Computed values

Q: What does HSE06 on r2SCAN geometries give for the CTB on (111) in AlSb [F-43m, cubic] (a rotation twin)?
A: The electron potential-energy step across the fault, towards the cation face is 0.004 eV.